When Sm$_{3}$Hf(HO$_{2}$)(SeO$_{4}$)$_{4}$(OH)$_{4}$·3H$_{2}$O (P1, no. 1) is calculated with r²SCAN+rVV10, the STH binding energy is 2.32 eV and the self-trapped hole level depth is 3.98 eV.
When K2MgTiO4 (I-4) is calculated with DFT (r2SCAN), the STH binding energy is 0.65 eV and the self-trapped hole level depth is 1.82 eV.
When GaCuCl$_{4}$ (I$\bar{4}$, no. 82) is calculated with DFT (r2SCAN), the STH binding energy is 0.32 eV and the self-trapped hole level depth is 0.76 eV.
When Na$_{2}$S$_{2}$O$_{7}$ (P$\bar{1}$, no. 2) is calculated with DFT (r2SCAN), the STH binding energy is 1.17 eV, the self-trapped hole level depth is 2.79 eV and the depth of the small hole polaron state localised on oxygen is 2.79 eV.
When Ga2Al4O9 (P-3c1) is calculated with DFT (r2SCAN), the STH binding energy is 0.82 eV and the self-trapped hole level depth is 2.30 eV.
When KCa$_{2}$Mo$_{2}$O$_{8}$(OH)·H$_{2}$O (Cm, no. 8) is calculated with DFT (r2SCAN), the STH binding energy is 1.37 eV, the self-trapped hole level depth is 2.96 eV and the depth of the small hole polaron state localised on oxygen is 2.96 eV.
We ran DFT (r2SCAN) on orthorhombic Mo$_{3}$Y$_{2}$O$_{12}$ (Pbcn, no. 60) and found that its STH binding energy is 0.71 eV and its self-trapped hole level depth is 1.76 eV.
We ran DFT (r2SCAN) on Ca$_{4}$Al$_{6}$O$_{14}$ (Fmm2, no. 42) and found that its STH binding energy is 1.46 eV, its self-trapped hole level depth is 2.94 eV and its depth of the small hole polaron state localised on oxygen is 2.94 eV.